DFT results

Task: estimate the r²SCAN result for Ga3InAs2Sb2 [Amm2] (+3% biaxial strain in the (010) plane).
Answer: longest center-to-vertex distance in the Sb coordination polyhedron 2.790 Å and ε_⊥ (normal to the (010) plane) -1.612 %

Q: What does PBE+D3(BJ) give for β-diantimony tritelluride (at 2 GPa)?
A: The longest center-to-vertex distance in the Sb coordination polyhedron is 3.218 Å and the relative volume variation is -5.119 %.

Task: estimate the PBE result for AlGa4As4Sb [Imm2] (-3.6% uniaxial strain along [001]).
Answer: longest center-to-vertex distance in the Sb coordination polyhedron 2.618 Å and mean transverse strain ε_trans 1.159 %

Task: estimate the PBEsol result for Zn3PSb [Pmm2].
Answer: longest center-to-vertex distance in the Sb coordination polyhedron 2.720 Å

Task: estimate the PBEsol result for SrBaSb4O12 [P2/m] (+1.5% uniaxial strain along [100]).
Answer: longest center-to-vertex distance in the Sb coordination polyhedron 2.030 Å and mean transverse strain ε_trans -0.534 %

Q: What does PBE give for BiTl2SbTe4 [C2/m] (+0.75% uniaxial strain along [100])?
A: The longest center-to-vertex distance in the Sb coordination polyhedron is 3.115 Å and the mean transverse strain ε_trans is -0.204 %.

Task: estimate the PBE result for LiSbO2 [Pmma].
Answer: longest center-to-vertex distance in the Sb coordination polyhedron 2.222 Å

Task: estimate the PBE result for Mn3Ta3Sb2 [Pmm2] (+2.4% biaxial strain in the (010) plane).
Answer: longest center-to-vertex distance in the Sb coordination polyhedron 3.018 Å and ε_⊥ (normal to the (010) plane) -1.358 %

Q: What does PBEsol give for Al2Ga4Sb2PN3 [Pm] (+1.6% uniaxial strain along [001])?
A: The longest center-to-vertex distance in the Sb coordination polyhedron is 2.768 Å and the mean transverse strain ε_trans is -0.451 %.

Q: What does PBE+D3(BJ) give for SbSBr [Pnma] (+1.2% biaxial strain in the (100) plane)?
A: The longest center-to-vertex distance in the Sb coordination polyhedron is 2.953 Å and the ε_⊥ (normal to the (100) plane) is -1.014 %.

Task: estimate the PBE result for Ga2Al3Sb5 [Cm] (-3% biaxial strain in the (001) plane).
Answer: longest center-to-vertex distance in the Sb coordination polyhedron 2.687 Å and ε_⊥ (normal to the (001) plane) 2.297 %

Task: estimate the r²SCAN result for dyscrasite (Ag3Sb) [Pmm2].
Answer: longest center-to-vertex distance in the Sb coordination polyhedron 3.234 Å